Relaxed structures from a DFT study of these cases:
- an O vacancy with added H near the interface of monoclinic HfO2(001) on amorphous SiO2
- an O vacancy near the interface of monoclinic HfO2(001) on amorphous SiO2

They can include metastable forms and reference structures, such as a clean host or a free molecule. Learned potentials proposed many of the starting structures, and made any amorphous part.

A periodic cell (HHf50O177Si39, charge +3), relaxed in r2SCAN:
267
Lattice="11.4649 0 0 0.1224 11.5557 0 0 0 26.6217" pbc="T T T"
O 0.531 4.08 0.028
O 10.486 1.844 0.079
O 2.904 8.649 0.074
O 7.935 8.868 0.109
O 3.45 11.331 0.126
O 1.202 6.737 0.217
O 6.087 4.168 0.299
O 2.773 2.302 0.503
O 0.605 9.307 0.493
O 7.454 0.277 0.589
O 9.641 5.288 0.55
Hf 5.689 11.409 0.592
O 5.518 7.006 0.7
Hf 3.603 6.786 0.867
Hf 10.005 9.01 0.928
Hf 0.772 2.241 1.191
Hf 7.713 4.532 1.195
Hf 4.671 3.192 1.347
Hf 9.129 0.796 1.352
Hf 0.126 5.577 1.542
Hf 2.401 10.09 1.535
Hf 6.808 8.039 1.656
O 1.198 0.324 1.791
O 8.275 2.717 1.786
O 3.601 4.941 1.776
O 5.768 9.745 1.862
O 10.637 7.358 2.005
O 5.434 1.472 2.366
O 10.126 10.704 2.387
O 0.899 3.777 2.53
O 7.727 6.183 2.467
O 3.263 8.345 2.558
O 10.801 1.753 2.732
O 8.615 8.673 2.7
O 6.28 4.061 2.826
O 1.608 6.255 2.863
O 3.788 10.95 2.904
O 8.117 0.56 3.245
O 3.483 2.859 3.206
O 10.304 5.108 3.228
O 1.208 9.726 3.252
O 5.841 7.579 3.47
Hf 0.214 0.008 3.63
Hf 7.148 2.321 3.6
Hf 2.602 4.641 3.689
Hf 9.481 6.949 3.662
Hf 4.798 9.341 3.744
Hf 3.931 1.105 4.007
Hf 8.708 10.307 4.013
Hf 10.852 3.357 4.126
Hf 1.719 7.918 4.07
Hf 6.299 5.705 4.159
O 6.661 10.03 4.391
O 1.928 0.783 4.45
O 8.836 3.022 4.505
O 4.309 5.397 4.534
O 11.177 7.547 4.581
O 5.867 1.34 5.02
O 10.546 10.532 5.035
O 1.289 3.64 5.098
O 8.197 5.908 5.14
O 3.576 8.239 5.147
O 11.147 1.468 5.347
O 6.569 3.801 5.429
O 2.041 6.087 5.443
O 8.882 8.38 5.387
O 4.413 10.656 5.541
O 3.591 2.095 5.895
O 1.28 8.99 5.873
O 8.327 11.326 5.867
O 10.479 4.363 5.97
O 5.94 6.752 6.058
Hf 6.373 11.164 6.076
Hf 1.585 1.775 6.288
Hf 8.467 3.981 6.34
Hf 10.777 8.614 6.328
Hf 3.902 6.388 6.373
H 5.794 8.7 6.563
Hf 9.945 0.41 6.707
Hf 2.922 9.627 6.683
Hf 5.273 2.788 6.766
Hf 0.733 5.077 6.777
Hf 7.781 7.221 6.776
O 6.433 9.196 7.112
O 2.202 11.477 7.09
O 8.943 2.185 7.152
O 4.396 4.591 7.176
O 11.272 6.869 7.25
O 5.937 0.839 7.706
O 1.653 3.402 7.717
O 10.879 10.263 7.654
O 8.563 5.58 7.762
O 4.082 8.169 7.786
O 0.111 1.295 7.956
O 2.493 6.021 8.05
O 9.277 8.185 8.021
O 6.996 3.511 8.057
O 8.796 0.046 8.496
O 1.956 9.295 8.496
O 4.247 2.509 8.576
O 11.164 4.729 8.649
O 6.718 6.959 8.706
Hf 1.075 11.133 8.911
Hf 7.969 1.831 8.981
Hf 3.302 4.28 9.015
Hf 10.223 6.511 9.105
Hf 5.708 8.589 9.117
Hf 4.64 0.745 9.447
Hf 0.176 2.917 9.395
Hf 9.393 9.814 9.371
Hf 7.107 5.109 9.507
Hf 2.453 7.583 9.518
O 2.702 0.267 9.69
O 7.374 9.556 9.673
O 9.646 2.426 9.89
O 5.095 4.869 9.926
O 0.52 7.109 9.95
O 11.259 10.149 10.22
O 6.57 0.871 10.314
O 2.027 3.192 10.319
O 5.043 10.246 10.348
O 8.98 5.358 10.403
O 4.437 7.688 10.445
O 0.452 1.005 10.557
O 7.368 3.283 10.617
O 2.827 5.626 10.669
O 9.684 7.941 10.718
O 4.303 1.727 11.12
O 2.111 8.875 11.125
O 8.959 10.978 11.113
O 11.262 3.856 11.286
O 6.72 6.087 11.549
Hf 2.253 1.254 11.598
Hf 7.061 10.504 11.576
Hf 9.244 3.625 11.671
Hf 4.711 5.883 11.721
Hf 0.095 8.263 11.758
Hf 6.161 2.225 11.908
Hf 3.859 9.499 11.913
Hf 10.739 11.551 11.862
Hf 1.548 4.623 12.093
O 7.441 8.757 12.279
O 3.047 11.181 12.334
Hf 8.391 7.05 12.427
O 5.016 3.868 12.588
O 1.464 6.897 12.587
O 10.949 9.846 12.721
O 9.654 1.674 12.826
O 7.249 0.673 12.905
O 2.534 2.912 12.884
O 3.999 7.737 13.011
O 5.465 10.562 13.017
O 0.72 0.67 13.128
O 7.63 3.075 13.134
O 9.334 4.978 13.114
O 10.476 7.095 13.174
O 3.273 5.417 13.32
O 4.777 1.589 13.631
Si 3.984 3.091 13.622
Si 2.709 6.92 13.63
Si 8.278 1.698 13.722
O 0.445 4.806 13.677
Si 10.567 5.621 13.987
Si 5.053 0.033 14.261
O 1.592 9.843 14.254
O 8.092 7.016 14.37
Si 0.866 11.327 14.482
O 10.813 11.102 15.042
O 3.829 3.481 15.126
O 2.275 7.438 15.092
O 3.958 10.954 15.062
O 8.229 1.651 15.331
O 6.168 0.234 15.388
O 8.94 9.219 15.531
O 10.385 5.436 15.571
Si 1.582 8.836 15.556
O 1.603 0.464 15.675
Si 8.243 7.757 15.796
O 11.489 8.702 15.935
Si 10.338 9.863 16.008
Si 6.89 1.373 16.281
Si 2.947 11.137 16.311
O 5.992 2.728 16.412
O 6.77 7.886 16.407
Si 4.609 3.588 16.538
O 2.415 9.642 16.698
O 4.801 5.171 16.759
O 9.086 7.02 16.99
Si 10.279 5.934 17.118
O 3.502 0.362 17.529
O 10.236 10.434 17.491
O 3.564 3.003 17.603
O 0.211 6.617 17.56
O 7.18 0.786 17.747
O 4.586 7.718 17.662
Si 6.093 8.33 17.796
Si 4.236 6.151 17.934
O 6.323 9.916 17.871
O 2.659 5.979 18.122
O 10.02 4.78 18.259
Si 3.115 1.684 18.408
O 1.537 1.637 18.702
Si 1.255 6.403 18.777
Si 7.035 11.069 18.757
Si 10.079 10.613 19.083
O 5.036 5.654 19.246
O 6.695 7.699 19.176
O 8.481 10.679 19.388
O 10.743 0.393 19.514
O 1.423 7.764 19.612
O 4.004 1.694 19.734
Si 10.748 4.425 19.707
O 0.68 5.242 19.74
Si 0.411 1.483 19.868
O 11.075 2.872 19.945
O 10.79 9.377 19.858
O 5.953 11.332 19.922
Si 6.195 6.434 20.052
O 7.441 5.467 20.345
Si 0.767 8.947 20.47
O 1.831 10.18 20.466
Si 4.841 0.754 20.735
O 9.847 4.861 20.984
O 1.207 1.05 21.24
O 5.878 1.681 21.544
O 5.508 6.821 21.482
Si 8.369 5 21.581
Si 2.205 11.273 21.616
O 3.816 11.552 21.627
O 5.254 4.178 21.961
O 0.563 8.496 22.024
O 7.783 3.576 22.16
Si 6.281 2.99 22.366
Si 5.049 5.682 22.532
O 8.316 6.146 22.759
O 1.702 10.627 23.049
O 3.545 5.799 23.052
Si 0.757 9.326 23.391
O 6.069 2.496 23.914
O 5.973 5.801 23.866
Si 7.371 6.554 24.017
O 10.785 9.77 23.979
O 10.136 0.682 24.308
O 1.678 4.735 24.336
O 7.122 8.126 24.272
O 11.264 2.965 24.386
Si 3.208 5.167 24.503
O 8.282 10.401 24.484
O 3.531 1.395 24.58
O 1.35 8.379 24.575
O 10.658 5.466 24.753
Si 9.812 10.751 24.779
Si 4.796 2.424 24.871
O 4.083 3.862 24.932
Si 0.318 4.353 25.03
Si 11.097 1.598 25.174
Si 7.279 9.395 25.262
O 8.088 5.985 25.383
O 1.121 1.058 25.692
O 3.469 6.216 25.661
O 5.94 10.185 25.679
Si 9.652 6.182 25.779
Si 2.758 1.084 25.967
O 10.118 7.691 26.012
Si 1.405 8.211 26.166
O 5.201 1.824 26.358
O 9.97 10.771 26.414

A periodic cell (HHf50O177Si39, charge +2, net moment 1 μB), relaxed in r2SCAN:
267
Lattice="11.4649 0 0 0.1224 11.5557 0 0 0 26.6217" pbc="T T T"
O 0.53 4.092 0.044
O 10.484 1.852 0.096
O 2.893 8.658 0.084
O 7.933 8.867 0.116
O 3.447 11.338 0.117
O 1.189 6.746 0.217
O 6.113 4.173 0.302
O 2.777 2.31 0.515
O 0.597 9.318 0.506
O 7.455 0.273 0.62
O 9.641 5.304 0.55
Hf 5.686 11.419 0.628
O 5.495 7.011 0.734
Hf 3.579 6.794 0.903
Hf 9.999 9.026 0.952
Hf 0.774 2.249 1.208
Hf 7.729 4.527 1.218
Hf 9.129 0.805 1.383
Hf 4.692 3.204 1.365
Hf 2.399 10.105 1.543
Hf 0.129 5.591 1.564
Hf 6.814 8.03 1.67
O 1.189 0.328 1.789
O 8.283 2.716 1.803
O 3.601 4.934 1.77
O 5.793 9.746 1.869
O 10.633 7.368 2.01
O 5.451 1.475 2.373
O 10.126 10.709 2.401
O 0.906 3.787 2.542
O 7.737 6.187 2.476
O 3.274 8.361 2.565
O 10.806 1.763 2.741
O 8.613 8.684 2.717
O 6.283 4.061 2.826
O 1.637 6.277 2.853
O 3.809 10.973 2.858
O 3.51 2.869 3.224
O 10.319 5.124 3.241
O 8.136 0.576 3.284
O 1.226 9.742 3.27
O 5.866 7.6 3.493
Hf 0.211 0.016 3.646
Hf 7.144 2.326 3.639
Hf 2.607 4.644 3.697
Hf 9.491 6.969 3.686
Hf 4.81 9.365 3.74
Hf 3.944 1.098 4.019
Hf 10.859 3.365 4.144
Hf 1.749 7.936 4.099
Hf 8.687 10.313 4.054
Hf 6.305 5.712 4.168
O 1.931 0.798 4.436
O 6.652 10.064 4.411
O 8.846 3.043 4.504
O 4.315 5.404 4.515
O 11.204 7.569 4.576
O 5.872 1.325 5.036
O 10.545 10.548 5.048
O 1.301 3.649 5.107
O 8.211 5.914 5.144
O 3.619 8.255 5.157
O 11.148 1.476 5.349
O 6.58 3.794 5.404
O 2.05 6.095 5.44
O 8.911 8.377 5.387
O 4.394 10.7 5.47
O 3.599 2.079 5.907
O 1.327 8.99 5.909
O 8.301 11.28 5.926
O 10.489 4.37 5.98
O 5.952 6.692 6.062
Hf 6.325 11.133 6.164
Hf 1.588 1.766 6.294
Hf 8.474 4.007 6.344
Hf 10.813 8.624 6.338
Hf 3.904 6.376 6.385
H 5.85 8.588 6.464
Hf 9.933 0.415 6.719
Hf 3.003 9.644 6.722
Hf 5.293 2.793 6.754
Hf 0.751 5.077 6.793
Hf 7.79 7.236 6.794
O 6.488 9.092 7.01
O 8.938 2.199 7.13
O 2.175 11.472 7.076
O 4.38 4.573 7.171
O 11.286 6.871 7.25
O 6.103 0.986 7.691
O 1.651 3.383 7.721
O 10.884 10.266 7.659
O 8.584 5.606 7.779
O 4.05 8.059 7.766
O 0.103 1.295 7.956
O 7.007 3.587 8.027
O 9.298 8.194 8.023
O 2.464 5.974 8.056
O 8.833 0.079 8.524
O 1.987 9.297 8.515
O 4.257 2.466 8.568
O 11.165 4.727 8.651
O 6.7 7.015 8.702
Hf 7.93 1.857 8.944
Hf 1.08 11.127 8.905
Hf 3.303 4.244 9.01
Hf 10.227 6.516 9.103
Hf 5.652 8.703 9.065
Hf 4.675 0.656 9.358
Hf 0.163 2.907 9.394
Hf 9.388 9.827 9.369
Hf 7.092 5.168 9.491
Hf 2.464 7.569 9.504
O 7.363 9.592 9.628
O 2.708 0.241 9.688
O 9.633 2.447 9.87
O 5.086 4.88 9.899
O 0.523 7.104 9.949
O 11.264 10.138 10.221
O 6.58 0.849 10.28
O 2.024 3.177 10.32
O 8.967 5.381 10.42
O 4.429 7.706 10.424
O 5.089 10.229 10.474
O 0.454 0.997 10.552
O 7.342 3.286 10.577
O 2.822 5.609 10.668
O 9.684 7.938 10.717
O 4.312 1.638 11.091
O 2.111 8.85 11.137
O 8.958 10.945 11.13
O 11.251 3.854 11.281
O 6.707 6.077 11.541
Hf 2.284 1.218 11.569
Hf 9.222 3.618 11.639
Hf 7.046 10.483 11.583
Hf 4.699 5.885 11.697
Hf 0.103 8.253 11.751
Hf 6.14 2.201 11.853
Hf 3.854 9.475 11.946
Hf 10.741 11.535 11.853
Hf 1.546 4.595 12.08
O 7.447 8.731 12.259
Hf 8.396 7.027 12.394
O 3.04 11.158 12.366
O 4.998 3.846 12.537
O 1.459 6.879 12.597
O 10.964 9.833 12.725
O 9.639 1.661 12.805
O 7.226 0.661 12.889
O 2.532 2.884 12.871
O 4.004 7.699 13.019
O 0.708 0.655 13.131
O 7.609 3.065 13.093
O 9.332 4.947 13.112
O 5.47 10.518 13.071
O 10.473 7.069 13.164
O 3.269 5.388 13.314
O 4.774 1.577 13.622
Si 3.985 3.078 13.593
Si 2.706 6.888 13.63
Si 8.259 1.694 13.687
O 0.45 4.781 13.677
Si 10.568 5.594 13.97
Si 5.045 0.028 14.267
O 1.597 9.828 14.261
O 8.075 6.989 14.351
Si 0.857 11.309 14.476
O 3.855 3.487 15.098
O 2.285 7.419 15.096
O 3.952 10.966 15.088
O 10.808 11.075 15.051
O 8.22 1.659 15.302
O 6.156 0.243 15.398
O 8.939 9.187 15.513
O 10.386 5.415 15.56
Si 1.584 8.816 15.554
O 1.58 0.446 15.685
Si 8.23 7.729 15.77
O 11.491 8.67 15.927
Si 10.335 9.826 15.997
Si 6.895 1.384 16.265
Si 2.926 11.128 16.321
O 6.004 2.743 16.418
O 6.764 7.882 16.399
Si 4.613 3.591 16.517
O 2.405 9.625 16.704
O 4.791 5.175 16.757
O 9.064 6.988 16.974
Si 10.265 5.913 17.101
O 10.22 10.373 17.491
O 3.465 0.347 17.555
O 3.56 2.995 17.57
O 0.187 6.604 17.562
O 7.195 0.793 17.732
O 4.58 7.723 17.656
Si 6.09 8.332 17.786
Si 4.223 6.157 17.926
O 6.325 9.918 17.867
O 2.644 5.99 18.116
O 10.008 4.758 18.247
Si 3.102 1.696 18.399
O 1.523 1.683 18.698
Si 7.034 11.082 18.741
Si 1.235 6.393 18.773
Si 10.071 10.602 19.074
O 5.015 5.662 19.245
O 6.681 7.702 19.173
O 8.475 10.69 19.387
O 10.747 0.388 19.465
O 1.389 7.748 19.622
O 3.993 1.721 19.725
Si 10.729 4.415 19.698
O 0.672 5.216 19.727
Si 0.397 1.484 19.854
O 10.774 9.384 19.884
O 5.947 11.36 19.901
O 11.041 2.861 19.959
Si 6.175 6.44 20.049
O 7.42 5.47 20.339
Si 0.754 8.94 20.481
O 1.829 10.164 20.462
Si 4.833 0.775 20.719
O 9.83 4.873 20.968
O 1.191 1.037 21.22
O 5.866 1.699 21.537
O 5.49 6.829 21.48
O 3.686 0.005 21.602
Si 8.355 5.015 21.575
Si 2.2 11.268 21.604
O 5.24 4.191 21.971
O 0.559 8.495 22.037
O 7.771 3.594 22.161
Si 6.269 3.002 22.372
Si 5.043 5.697 22.544
O 8.31 6.173 22.739
O 1.704 10.63 23.04
O 3.544 5.818 23.076
Si 0.752 9.336 23.399
O 6.065 2.499 23.914
O 5.983 5.82 23.863
Si 7.378 6.581 24.012
O 10.78 9.793 23.973
O 10.132 0.698 24.323
O 7.115 8.15 24.272
O 11.247 2.985 24.405
O 1.69 4.72 24.353
Si 3.213 5.18 24.53
O 8.281 10.414 24.496
O 3.529 1.421 24.589
O 1.344 8.398 24.586
O 10.678 5.493 24.763
Si 9.811 10.764 24.794
Si 4.801 2.437 24.887
O 4.106 3.884 24.944
Si 0.322 4.366 25.05
Si 11.09 1.615 25.193
Si 7.275 9.411 25.279
O 8.106 6.01 25.364
O 1.121 1.077 25.692
O 3.461 6.232 25.682
O 5.941 10.204 25.696
Si 9.662 6.205 25.786
Si 2.757 1.099 25.976
O 10.123 7.715 26.017
Si 1.394 8.223 26.179
O 5.208 1.834 26.367
O 9.971 10.779 26.423

A periodic cell (HHf50O177Si39, charge -1), relaxed in r2SCAN:
267
Lattice="11.4649 0 0 0.1224 11.5557 0 0 0 26.6217" pbc="T T T"
O 10.491 1.825 0.099
O 0.526 4.073 0.051
O 2.869 8.632 0.097
O 7.933 8.823 0.125
O 3.444 11.308 0.072
O 1.152 6.724 0.186
O 6.153 4.162 0.295
O 2.767 2.286 0.497
O 9.644 5.293 0.529
O 0.577 9.307 0.51
O 7.433 0.233 0.643
Hf 5.652 11.386 0.744
O 5.44 7.005 0.795
Hf 3.527 6.777 0.984
Hf 9.991 9.012 0.987
Hf 0.775 2.224 1.224
Hf 7.756 4.484 1.245
Hf 9.109 0.781 1.406
Hf 4.729 3.19 1.391
Hf 0.132 5.58 1.588
Hf 2.416 10.093 1.559
O 3.603 4.881 1.736
Hf 6.822 7.976 1.706
O 1.192 0.308 1.762
O 8.31 2.681 1.798
O 5.877 9.714 1.925
O 10.629 7.348 1.998
O 5.483 1.441 2.366
O 10.13 10.685 2.393
O 0.908 3.767 2.54
O 7.754 6.151 2.468
O 3.304 8.355 2.577
O 10.811 1.741 2.735
O 8.622 8.661 2.732
O 3.892 10.969 2.73
O 6.291 4.006 2.816
O 1.696 6.273 2.796
O 3.544 2.849 3.22
O 10.335 5.117 3.235
O 8.155 0.565 3.291
O 1.253 9.737 3.264
O 5.916 7.572 3.537
Hf 0.216 0.001 3.652
Hf 7.139 2.283 3.7
Hf 2.613 4.602 3.696
Hf 9.494 6.968 3.722
Hf 4.855 9.331 3.808
Hf 3.982 1.035 4.025
Hf 1.782 7.934 4.138
Hf 8.683 10.304 4.113
Hf 10.859 3.344 4.158
Hf 6.313 5.668 4.184
O 1.933 0.797 4.386
O 8.852 3.047 4.498
O 4.316 5.372 4.461
O 6.683 10.037 4.458
O 11.225 7.56 4.561
O 5.873 1.299 5.044
O 10.577 10.541 5.04
O 1.305 3.621 5.096
O 8.221 5.939 5.121
O 3.645 8.177 5.153
O 11.147 1.464 5.333
O 4.303 10.795 5.291
O 6.601 3.766 5.382
O 2.049 6.051 5.401
O 8.943 8.411 5.388
O 3.595 2.049 5.896
O 1.394 8.954 5.926
O 8.299 11.271 5.937
O 10.492 4.379 5.956
O 5.952 6.534 6.063
Hf 1.601 1.707 6.284
Hf 8.476 4.062 6.344
Hf 10.882 8.617 6.349
Hf 6.253 10.887 6.299
Hf 3.915 6.329 6.373
Hf 9.902 0.409 6.705
Hf 5.318 2.723 6.714
Hf 3.214 9.623 6.726
Hf 0.776 5.042 6.782
Hf 7.682 7.377 6.776
O 2.168 11.43 7.035
O 8.971 2.24 7.126
O 4.357 4.508 7.132
O 11.324 6.84 7.228
H 7.111 9.385 7.365
O 10.884 10.274 7.636
O 6.206 1.047 7.673
O 1.651 3.331 7.709
O 8.556 5.676 7.751
O 3.963 7.883 7.807
O 0.109 1.276 7.944
O 7.02 3.636 7.988
O 2.421 5.883 8.041
O 9.375 8.182 8.045
O 4.789 10.526 7.955
O 8.837 0.09 8.53
O 4.277 2.426 8.544
O 2.021 9.287 8.496
O 11.138 4.688 8.613
O 6.688 7.088 8.638
Hf 7.908 1.874 8.892
Hf 5.657 8.808 8.905
Hf 1.114 11.089 8.854
Hf 3.325 4.198 8.966
Hf 10.241 6.51 9.061
Hf 4.74 0.593 9.289
Hf 9.361 9.834 9.347
Hf 0.164 2.878 9.36
Hf 7.107 5.225 9.405
Hf 2.5 7.55 9.438
O 2.721 0.25 9.668
O 5.103 4.924 9.836
O 7.402 9.476 9.795
O 9.637 2.432 9.872
O 0.53 7.097 9.916
O 11.251 10.115 10.191
O 6.617 0.836 10.268
O 2.023 3.175 10.301
O 8.964 5.369 10.377
O 4.449 7.75 10.389
O 0.47 0.985 10.538
O 7.324 3.309 10.523
O 5.139 10.254 10.511
O 2.841 5.598 10.637
O 9.693 7.897 10.752
O 4.33 1.627 11.076
O 2.113 8.85 11.098
O 8.97 10.956 11.144
O 11.257 3.872 11.255
Hf 2.324 1.208 11.511
O 6.727 6.145 11.506
Hf 9.218 3.634 11.572
Hf 4.72 5.937 11.613
Hf 7.068 10.443 11.615
Hf 0.118 8.257 11.698
Hf 6.144 2.197 11.789
Hf 10.758 11.535 11.812
Hf 3.854 9.479 11.882
Hf 1.559 4.591 12.02
Hf 8.425 7.039 12.382
O 7.565 8.775 12.449
O 3.032 11.154 12.367
O 5.02 3.862 12.483
O 1.468 6.883 12.56
O 11.024 9.843 12.709
O 9.649 1.652 12.796
O 2.545 2.893 12.838
O 7.211 0.67 12.89
O 7.622 3.078 13.042
O 4.009 7.731 13
O 0.694 0.667 13.144
O 9.371 4.946 13.079
O 5.46 10.5 13.093
O 10.496 7.087 13.199
O 3.299 5.403 13.268
Si 4.003 3.107 13.53
O 4.785 1.601 13.614
Si 8.259 1.707 13.64
Si 2.721 6.892 13.579
O 0.493 4.788 13.661
Si 10.601 5.589 13.936
Si 5.032 0.048 14.236
O 1.601 9.828 14.266
O 8.081 6.901 14.376
Si 0.826 11.293 14.454
O 3.882 3.523 15.046
O 2.296 7.404 15.064
O 3.927 11.039 15.087
O 10.783 11.033 15.052
O 8.203 1.684 15.27
O 6.136 0.24 15.393
O 10.411 5.38 15.542
Si 1.6 8.796 15.528
O 8.944 9.123 15.546
O 1.513 0.413 15.714
Si 8.227 7.663 15.765
O 11.513 8.642 15.94
Si 10.341 9.779 15.99
Si 6.89 1.388 16.224
Si 2.893 11.121 16.305
O 5.994 2.741 16.425
O 6.768 7.846 16.421
Si 4.6 3.586 16.474
O 2.43 9.597 16.687
O 4.778 5.162 16.771
O 9.045 6.919 16.988
Si 10.262 5.863 17.072
O 3.526 2.974 17.507
O 10.226 10.328 17.493
O 3.407 0.318 17.576
O 0.166 6.574 17.569
O 7.207 0.791 17.697
O 4.569 7.716 17.657
Si 6.082 8.322 17.784
Si 4.205 6.152 17.923
O 6.318 9.91 17.861
O 2.627 5.987 18.124
O 10.016 4.703 18.226
Si 3.076 1.697 18.369
O 1.499 1.72 18.695
Si 7.029 11.092 18.707
Si 1.212 6.377 18.774
Si 10.062 10.59 19.062
O 6.646 7.711 19.194
O 4.982 5.666 19.255
O 10.739 0.382 19.443
O 8.465 10.694 19.37
O 1.353 7.732 19.625
O 3.976 1.746 19.694
Si 10.71 4.397 19.692
O 0.657 5.196 19.731
Si 0.381 1.48 19.847
O 10.753 9.387 19.908
O 5.942 11.394 19.863
O 11.013 2.846 19.987
Si 6.139 6.444 20.062
O 7.385 5.469 20.328
O 1.818 10.149 20.449
Si 0.736 8.931 20.49
Si 4.82 0.8 20.686
O 9.796 4.877 20.943
O 1.18 1.021 21.204
O 5.844 1.724 21.513
O 5.457 6.829 21.491
O 3.677 0.007 21.557
Si 8.326 5.029 21.568
Si 2.193 11.256 21.59
O 5.214 4.199 21.982
O 0.558 8.489 22.043
O 7.745 3.608 22.155
Si 6.243 3.011 22.383
Si 5.025 5.701 22.575
O 8.29 6.207 22.703
O 1.705 10.621 23.021
O 3.536 5.834 23.119
Si 0.739 9.338 23.411
O 6.058 2.481 23.909
O 6 5.816 23.859
O 10.758 9.808 23.937
Si 7.384 6.605 24.011
O 10.11 0.691 24.326
O 7.087 8.162 24.277
O 11.234 2.972 24.411
O 1.701 4.677 24.363
O 8.259 10.398 24.507
O 3.532 1.427 24.582
Si 3.211 5.176 24.579
O 1.333 8.413 24.592
O 10.697 5.487 24.753
Si 9.789 10.754 24.804
Si 4.806 2.426 24.915
O 4.135 3.886 24.933
Si 0.324 4.348 25.067
Si 11.086 1.596 25.202
O 8.138 6.016 25.32
Si 7.253 9.408 25.326
O 1.121 1.041 25.641
O 3.446 6.223 25.726
Si 9.685 6.21 25.783
O 5.922 10.187 25.752
Si 2.752 1.078 25.968
O 10.131 7.723 25.993
Si 1.37 8.213 26.195
O 5.213 1.823 26.38
O 9.964 10.755 26.417
